We ran DFT-HSE06 on lanthanum yttrium oxide (LaYO3) in R-3 (+1.5% biaxial strain in the (11-20) plane) (remark: doubtful) and found that its hole mass (harmonic mean over directions) is 1.465 m_e. When F2TeZr in Pmmn is calculated with DFT-HSE06, the calculated smallest direct gap is 1.107 eV and the median energy of the optical transitions is 4.106 eV. We ran DFT-HSE06 on chalcopyrite CdP2Si (+1.5% biaxial strain in the (001) plane) and found that its calculated band gap is 1.88 eV. When unstrained CdP2Si (chalcopyrite, I-42d) is measured, the band gap is 2.2 eV (0 K). When C12H14N4O6Cd in P-1 is calculated with r2SCAN+D3(BJ), the volume is 9.6 Å³/atom. When zinc lead telluride (Zn2PbTe4) in I-42m is calculated with PET-OMAD-S (machine-learned potential), the formation energy is -0.20 eV/atom. When MnP-type AsMo (-1% biaxial strain in the (001) plane) is calculated with DFT-r2SCAN, the volume is 16.1 Å³/atom. We ran PBEsol+SOC on nickel tin antimonide (Ni4SnSb) in P4mm and found that its density of states within about 0.2 eV of the Fermi level is 0.698 states/eV per atom. When copper indium chloride (CuInCl4) in C2/m is calculated with PBEsol+D3(BJ), the formation energy is -0.93 eV/atom. We ran DFT-HSE06 on SeSiV in P4/nmm (on the lattice of NbSiSe) and found that its density of states within about 0.2 eV of the Fermi level is 0.304 states/eV per atom. We ran MACE-MPA-0 (machine-learned potential) on barium lead hafnium oxide (BaPbHf2O6) in Pmm2 and found that its lowest optical phonon at the zone centre (negative if imaginary) is 28.87 cm⁻¹. We ran SevenNet-0 (machine-learned potential) on intermetallic FeCoGa in I4mm (remark: doubtful: it relaxed to a cell whose proportions differ from the given one's by over 8%; without LO-TO splitting) and found that its highest zone-center phonon is 241 cm-1. We ran r2SCAN+SOC on intermetallic ScPt6Ga in P4/mmm and found that its formation energy is -0.77 eV/atom. We ran SOGGA11 on lanthanum yttrium scandium phosphide (LaY2ScP4) in Imma (-2.25% biaxial strain in the (001) plane) and found that its volume is 22.6 Å³/atom. We ran r2SCAN+D3(BJ) on lead oxide (PbO2) in Fm-3m and found that its formation energy is -0.93 eV/atom. Experiment gives PbO2 (tetragonal, P42/mnm) a formation enthalpy of -277 kJ/mol. We ran DFT-r2SCAN on Zr4AlIn in Cm and found that its volume is 21.5 Å³/atom. When LiAlSn2O6 in Pmm2 is calculated with SevenNet-l3i5 (machine-learned potential), the volume is 12.6 Å³/atom. When Al3CoCu2LiNbSc in Pm is calculated with DFT (LDA), the density of states within about 0.2 eV of the Fermi level is 0.768 states/eV per atom. We ran rev-vdW-DF2 on RuAl5 in P-3m1 and found that its density of states within about 0.2 eV of the Fermi level is 0.452 states/eV per atom. We ran PET-OMat-S (machine-learned potential) on Br4Cs2I2Nb in I4/mmm and found that its formation energy is -1.37 eV/atom. When intermetallic Ta3Ti3Ir2 in R32 is calculated with DFT-HSE06, the formation energy is -0.64 eV/atom. When copper bismuth manganese selenide (Cu2BiMnSe4) in I-42m is calculated with MS-PBEl (remark: doubtful: it includes the strain energy of another functional's geometry), the formation energy is -0.23 eV/atom. When C14H4S12 in P-1 (+1% uniaxial strain along [010]) is calculated with r2SCAN+D3(BJ), the electron effective mass is 2.52 m_e. We ran DFT-PBEsol on PdCr2Te4 in C2/m (remark: not the ground state) and found that its magnetic moment is 0.79 μB/atom. When intermetallic TiPdNi4 in F-43m (-2.4% uniaxial strain along [001]) is calculated with PET-OMat-S (machine-learned potential), the energy relative to the unstrained cell is 4.878 meV/atom and the uniaxial stress, positive in tension is -5.328 GPa. When Ni9ZnGa2 in P4/mmm is calculated with PET-OMat-S (machine-learned potential) (remark: without LO-TO splitting), the highest zone-center phonon is 275 cm-1. We ran MACE-MPA-0 (machine-learned potential) on intermetallic NiAl5 in P-3m1 and found that its volume is 15.2 Å³/atom. We ran DFT-r2SCAN on F6KSb in R-3 and found that its formation energy is -2.80 eV/atom. We ran DFT-PBEsol on lanthanum titanium oxide (LaTi7O12) in Im-3 (on the lattice of LaMn7O12) and found that its magnetic moment is 0.24 μB/atom. We ran DFT-r2SCAN on InGa3Al2N6 in C222 (-2% biaxial strain in the (001) plane) and found that its longest distance from N to its first shell of neighbours is 2.105 Å and its strain normal to the (001) plane is 2.153 %. When intermetallic BaZn2Bi2 in I4/mmm (+1.5% uniaxial strain along [110]) is calculated with BEEF-vdW, the density of states within about 0.2 eV of the Fermi level is 0.276 states/eV per atom. When PbGe3 in P-4m2 (-1% biaxial strain in the (110) plane) is calculated with DFT-r2SCAN, the density of states within about 0.2 eV of the Fermi level is 0.074 states/eV per atom, the energy relative to the unstrained cell is 1.754 meV/atom and the mean in-plane stress, positive in tension is -0.939 GPa. We ran MACE-MPA-0 (machine-learned potential) on magnesium lanthanum aluminum oxide (Mg2La3AlO8) in Amm2 and found that its volume is 13.3 Å³/atom.